Crystal  Case  measured  Functional  E$_{vac}$ − E$_{CBM}$ [eV]
15R-zinc monosulfide  (11-20) slab, 5.7 Å thick layer  ZnS (phase not stated): electron affinity 3.9 eV (300 K)  PBE+D3  3.20